{"compound": "perite BiPbO2Cl", "system": "at T = 300 K", "method": "r²SCAN", "median free path of the heat carriers [nm]": 12, "median heat-carrier speed [km s⁻¹]": 1.7, "median τ of heat-carrying phonons [ps]": 8.6}
{"compound": "lead(II) metavanadate (PbV2O6)", "space_group": "C2/m, No. 12", "system": "at T = 300 K", "method": "r²SCAN+rVV10", "median free path of the heat carriers [nm]": 4.6, "median heat-carrier speed [km s⁻¹]": 2.2, "median τ of heat-carrying phonons [ps]": 3.4}